First-principles data

We ran BLYP on GeC [P42/mnm] and found that its volume is 13.5 Å³ per atom.
We ran PET-OMat-S (machine-learned potential) on the Nb-Ru-Ni-Al compound NbRuNiAl [I4̄m2] and found that its lowest optical phonon at the zone centre (negative if imaginary) is 150.8 cm⁻¹.
Measurements on unstrained Ga2O3 (β, C2/m) find a thermal conductivity of 21 W/(m K). When beta-Ga2O3 [C2/m] (-1% uniaxial strain along [010]) is calculated with PET-MAD-S 1.6 (machine-learned potential), the mean lattice thermal conductivity at 300 K is 18.66 W/(m K) and the mean lattice thermal conductivity at 300 K with a single isotope of each element is 18.86 W/(m K).
When GeBiSe₃ [P3̄1m] is calculated with MACE-MPA-0+D3(BJ) (machine-learned potential), the volume is 27.1 Å³ per atom.